Within DFT-r2SCAN, CrPd6Te [P4/mmm, no. 123] is found to have a max. atomic-sphere spin moment m_s of 3.42 μ_B. Within DFT-r2SCAN, Zr4FeZn [P4/mcc, no. 124] is found to have a max. atomic-sphere spin moment m_s of 2.13 μ_B.